* reaction Rh(MeCp)* → Rh* + (MeCp)* on Rh(111): harmonic transition-state theory on rev-vdW-DF2 (remark: this method missed its lab check on barriers; DFT didn't follow the whole path) log₁₀ of the forward rate constant k$_{f}$ (s⁻¹) at 200 °C 2.2, log₁₀ of the forward rate constant k$_{f}$ (s⁻¹) at 300 °C 3.8, log₁₀ of the forward rate constant k$_{f}$ (s⁻¹) at 400 °C 5.0, log10(k$_{rev}$/s⁻¹) at 300 °C, per site at unit coverages 5.9
* benzene adsorbed on bare Ge(100), with buckled dimers (p(2×2)), coverage 0.78 per nm², intact: HSE06-D3//r2SCAN+rVV10 (remark: the same calculation in r2SCAN+rVV10 missed its lab check) ΔE$_{ads}$ (negative means binding) -0.84 eV
* Pca2₁ Hf$_{0.5}$Zr$_{0.5}$O$_{2}$ with 6.25% Gd on cation sites, compensated by vacancies on 1.56% of O sites, biaxially strained (0%) (001) film, one Hf$_{15}$Zr$_{15}$Gd$_{2}$O$_{63}$ special quasi-random supercell, monodomain state, direction 1 the long axis and direction 3 the polar axis, with P measured from fluorite: DFT (LDA) (remark: not checked against measurements) elastic stiffness coefficient c44 (Voigt notation) 85 GPa, elastic stiffness coefficient c55 (Voigt notation) 84 GPa, elastic stiffness coefficient c66 (Voigt notation) 120 GPa
* Y on the Al site at the 180° domain boundary on the (10$\bar{1}$0) plane in wurtzite AlN, zigzag IDB* under +4% biaxial strain normal to the polar axis, one defect in charge state 0 per 94 Å² of boundary: r2SCAN on r2SCAN+rVV10 geometries (remark: not checked against measurements) energy of attraction between the defect and the domain wall (negative if they repel) 0.189 eV, abs(E$_{domain}$ 1 − E$_{domain}$ 2) of the defect 0.000 eV
* 4H-SiC, complex formed by boron substituting for silicon and a native carbon interstitial, 4H polytype, charge 0, Cs symmetry, local vibrational mode: the 2nd highest of 5: HSE06 at r2SCAN's lattice harmonic vibrational frequency 1063 cm-1
* slab model of the orthorhombic Pca21 HfO$_{2}$ (111) surface (free-standing, 5 cation layers), slab at +3% equibiaxial strain, polar axis along [001], coverage of 1 OH⁻ (positive face) and 1 H⁺ (negative face) per 48 Å²: r2SCAN+rVV10 (remark: not checked against measurements) average M–(μ_2-OH) bond length at the P+ surface 2.21 Å, mean Bader charge on OH bonded to 2 cations at the positive polar face -0.68 e
* gaseous GaMe2I, name: iododimethylgallium: B2GP-PLYP-D3(BJ)//ωB97X-D3(BJ) vertical ionization energy 9.08 eV
* BaF$_{2}$ surface with (111) orientation, reaction Ba* + 2 F* + Sn(acac)2(g) → Ba vacancy + BaF(acac)(g) + SnF(acac)(g) at a top Ba atom (originally bonded to 7 F), 1.48 nm² surface cell: rev-vdW-DF2//r2SCAN+rVV10 (remark: r2SCAN+rVV10 missed its lab check on which materials etch) energy change of the overall reaction per etched atom 5.03 eV
* clean RuAl(110), etch step CCl4(g) → CCl3 (on 1 Ru) + Cl (on 1 Ru), where the CCl3 is held only through its Cl, with no bond from its C to the surface (CCl4 breaking its C-Cl bond), 1.00 nm² surface cell: r2SCAN+rVV10 (remark: a far lower form of the product probably exists; its electronic state is in doubt; r2SCAN+rVV10's magnetism here may be an artefact; the product is barely a minimum) zero-point correction to ΔE$_{r}$, infinitely separated reactants to product -0.02 eV
* layered Ruddlesden-Popper perovskite Ba$_{2}$HfO$_{4}$, epitaxial (001) film, -2% in-plane biaxial strain, I4/mmm symmetry: r2SCAN+rVV10 (remark: not checked against measurements) ECoN(Hf) 5.9, largest Hf displacement magnitude u$_{max}$ from ideal positions 0.00 Å, largest O displacement magnitude u$_{max}$ from ideal positions 0.01 Å
* gaseous WCl5(OH), name: pentachloro(hydroxo)tungsten: PBE0-D3(BJ)//ωB97X-D3(BJ) (remark: not checked against measurements) vertical ionization energy 10.73 eV, AIE 9.79 eV, vertical electron affinity 3.58 eV, adiabatic electron affinity (AEA) 3.82 eV, vertical detachment energy (VDE) of the anion 4.02 eV
* clean AlN(10-10), band of the bend of NH bonded to Al and N (one mode per cell) at the reacting site after the step N2H4(g) → N2H3* + H* (at two bonded surface atoms (bare Al and bare N)), 1.2 nm² cell: rev-vdW-DF2 (remark: not checked against measurements; the product may have lower forms) surface-normal component of the infrared intensity per cell 1.7 km/mol
* In-Ga-O in the amorphous phase (In:Ga at. ratio 3:1), O atom (bonded to 3 In; to 4 In without the defect; 3.06 Å from the defect) at an O vacancy holding one H (charge -1; as H on metal; the missing O was bonded to 2 In and 1 Ga; nearest metals In at 2.0 Å, In at 2.0 Å, In at 3.4 Å, In at 3.4 Å and In at 3.5 Å): LAK on r2SCAN geometries (remark: such values missed their lab check; a learned potential made the glass; metals trap two of the electrons, and in HSE06 such forms are almost never as stable as charge +1) ¹⁷O quadrupole coupling C_Q (eQV_zz/h) 4.09 MHz
* atomic Ti adlayer on Si-terminated TiSi(210) (b < c < a), surface cell area 0.97 nm²: r2SCAN+rVV10//rev-vdW-DF2 (remark: not checked against measurements) ΔE$_{f}$ per adsorbate at 1.0 nm^-2 vs. Ti(s), mean 0.99 eV
* gas-phase dissociative electron attachment e⁻ + Ga(tBu)2 → Ga(tBu) + tBu⁻: PBE0-D3(BJ)//ωB97X-D3(BJ) (remark: not checked against measurements) thermodynamic threshold (T = 0 K) 1.19 eV
* gas-phase reaction Hf(CH3O)(MeCp)2(CH3) + cyclo[NHSiH2NHSiH2] → Hf(cyclo[NSiH2NHSiH2])(CH3O)(MeCp)2 + CH4, second reactant: a molecular model of a silazane ring of two Si; surface modeled: silicon nitride: r2SCAN-D4//ωB97X-D3(BJ) (remark: not checked against measurements; a structure keeps a stray imaginary mode) 298 K reaction enthalpy -127.3 kJ mol⁻¹